First-principles data

TiNF [R-3m] by HSE06 hybrid DFT → theoretical band gap 1.93 eV
NbO$_2$Br [P2$_1$/m] by r2SCAN+D4 → theoretical band gap 2.01 eV
Sn$_2$SrRaO$_6$ [Fm-3m] by r2SCAN meta-GGA → density 7.66 g/cm³, energy above competing phases 30 meV/atom, cohesive energy 5.08 eV/atom
Os$_2$Y [Fd-3m] by DFT (PBE) → volume 18.1 Å³/atom